First-principles data

Within PBEsol, rhombohedral GaIn$_6$P$_2$As$_5$ (R3m) is found to have an a of 4.221 Å, a unit cell dimension c of 72.47 Å, a calculated density of 5.325 g/cm^3 and an average nearest-neighbour interatomic distance of 2.558 Å.

orthorhombic CoSc$_3$B$_4$ (Immm) was studied in PBE, where its a equals 3.974 Å, its cell length b equals 5.131 Å and its unit cell dimension c equals 10.25 Å.